Calculated properties

## bare (10-10) face of AlN, reaction B(C2H5)3(g) → B(C2H5)2* + C2H5* (dissociative adsorption; B(C2H5)2 goes to the N atom and C2H5 to the Al atom) at two top atoms that face each other across a trough (bare Al and bare N), periodic cell with a 1.23 nm² cross section
HSE06-D3(BJ)//r2SCAN+rVV10 results
remark: not checked against measurements
initial-state adsorption energy ΔE_ads (negative if energetically favourable): -2.27 eV
relative energy of the product (non-interacting reactants taken as zero): -2.18 eV

## α-cristobalite SiO2(101) with 4.9 single silanols per nm², reaction Ge-O-H* + AlMe3 → Ge-O-AlMe2* + CH4 (next cycle's ligand exchange; following O-H* + GeCl4 → O-GeCl3* + HCl and then O-GeCl3* + H2O → O-GeCl2(OH)* + HCl and then O-GeCl2(OH)* + H2O → O-GeCl(OH)2* + HCl and then O-GeCl(OH)2* + H2O → O-Ge(OH)3* + HCl; the grafted Ge is bonded to one O of the surface), 1.63 nm² cell
HSE06-D3(BJ)//r2SCAN+rVV10 with a ωB97M-V cluster correction results
remark: not checked against measurements
initial-state adsorption energy ΔE_ads (negative if energetically favourable): -1.20 eV
ΔE from infinitely separated reactants to infinitely separated products: -2.02 eV
energy of reaction with all products still adsorbed, relative to the isolated reactants: -2.30 eV
volatile by-product desorption energy: 0.29 eV

## Si(110), with one H on each top Si atom, etch step (*Si)(*SiH)2Si(CH3) + HF(g) → (*Si)(*SiH)SiF(CH3) + *SiH2 (HF breaking the Si-Si chain bond), 1.25 nm² cell
HSE06-D3(BJ)//r2SCAN+rVV10 with a CCSD(T) cluster correction results
remark: not checked against measurements
binding energy of the reactant to the surface (negative if bound): -0.13 eV
E_rxn (product minus isolated reactants): 0.27 eV

## GaAs(110) surface, no adsorbates or surface termination groups, reaction H2O → OH* + H* (dissociative adsorption), 1.35 nm² slab cell
HSE06-D3(BJ)//r2SCAN+rVV10 results
remark: not checked against measurements
binding energy before reaction (negative if bound): -0.92 eV
energy change on going from the separated reactants to the product: 0.06 eV
reaction energy at the most stable site found, from separated reactants to product: -0.45 eV

## Si0.5Ge0.5(100): OH on each dimer Si, H on each dimer Ge, on alternate sides of the row, etch step (*GeH)(*Si)2Si(OH) + H2O(g) → (*Si)2Si(OH)2 + *GeH2 (H2O breaking the Si-Ge dimer bond), Si site with starting neighbours O 1.66 Å, Si 2.35 Å, Si 2.37 Å, Ge 2.47 Å, cell area 1.22 nm²
HSE06-D3(BJ)//r2SCAN+rVV10 results
remark: not checked against measurements; one random arrangement of the alloy
initial-state adsorption energy E_ads (negative values indicate binding): -0.60 eV
energy change from the separated reactants to the product: -0.93 eV

## hydroxylated β-Ga2O3(010), with 5.8 terminal OH and 5.8 bridging OH per nm², reaction O-GaEt2* + H2O2 → O-GaEt(OEt)* + H2O (oxidant's insertion; following O-H* + GaEt3 → O-GaEt2* + C2H6; the grafted Ga is bonded to one O and one OH of the surface), 1.37 nm² cell
HSE06-D3(BJ)//r2SCAN+rVV10 results
remark: not checked against measurements
binding energy before reaction (negative if bound): -0.97 eV
reaction energy after desorption of the gaseous product, relative to the separated reactants: -4.21 eV
reaction energy at the most stable site found, from separated reactants to separated products: -4.32 eV
E(adsorbed products) − E(separated reactants), before desorption: -4.79 eV
energy of desorption of the gaseous product: 0.58 eV

## clean amorphous InGaZnO4 surface, reaction ZrCl4 → ZrCl3* + Cl* (dissociative adsorption), periodic cell with a 1.16 nm² cross section
HSE06-D3(BJ)//r2SCAN+rVV10 results
remark: not checked against measurements; one patch of a glass that a learned potential made
initial-state adsorption energy ΔE_ads (negative if energetically favourable): -3.86 eV
relative energy of the product (non-interacting reactants taken as zero): -3.49 eV
reaction energy from the separated reactants to the product, at the best site found: -4.03 eV

## 2×1-reconstructed Ge(001), otherwise Cl-terminated, reaction SbH3(g) → SbH2* + H* (dissociative adsorption) at the two atoms of one dimer (bare Ge and bare Ge), 2.56 nm² slab cell
RPBE//r2SCAN+rVV10 results
remark: not checked against measurements
binding energy before reaction (negative if bound): -0.50 eV
energy change on going from the separated reactants to the product: -1.23 eV

## α-phase Al2O3(0001) surface after hydroxylation, with an areal density of bridging OH of 15.3 nm⁻², reaction O-AlH2(NEtMe2)* + H2O → O-AlH(OH)(NEtMe2)* + H2 (co-reactant's ligand exchange; following O-H* + AlH3(NEtMe2) → O-AlH2(NEtMe2)* + H2; the grafted Al is bonded to one O and one OH of the surface), 1.37 nm² slab cell
rev-vdW-DF2//r2SCAN+rVV10 results
remark: not checked against measurements
binding energy before reaction (negative if bound): -0.62 eV

## (0001) face of β-Si3N4 bearing 6.0 NH2 and 6.0 NH per 100 Å², reaction N-SiH2(NEt2)* + NH2 → N-SiH2(NEtCHMe)* + NH3 (hydrogen abstraction by a radical; following N-H* + SiH2(NEt2)2 → N-SiH2(NEt2)* + HNEt2; the grafted Si is bonded to one NH of the surface), periodic cell with a 1.50 nm² cross section
rev-vdW-DF2//r2SCAN+rVV10 results
remark: not checked against measurements; no other adsorption site was searched
initial-state adsorption energy ΔE_ads (negative if energetically favourable): -0.23 eV

## 4H-SiC(0001) with every top Si atom capped by one OH, reaction O-H* + Ti(NMe2)4 → O-Ti(NMe2)3* + HNMe2 (first ligand exchange), 0.98 nm² slab cell
RPBE//r2SCAN+rVV10 results
remark: not checked against measurements; on the hexagonally stacked one of this polytype's two terraces
binding energy before reaction (negative if bound): 0.68 eV
reaction energy after desorption of the gaseous product, relative to the separated reactants: 0.44 eV
E(adsorbed products) − E(separated reactants), before desorption: 1.83 eV

## amorphous HfF4, ligand transfer F* + B(CH3)3 → CH3* + BF(CH3)2, which hands CH3 to a top Hf atom (originally bonded to 6 F), 1.39 nm² cell
r2SCAN+rVV10 results
remark: not checked against measurements; one site of one small amorphous model
initial-state adsorption energy E_ads (negative values indicate binding): -0.44 eV
ΔE_r from isolated reactants to desorbed products: 0.76 eV
energy of the adsorbed products relative to the separated reactants, before desorption: 0.02 eV
ΔE_des of the gaseous product: 0.75 eV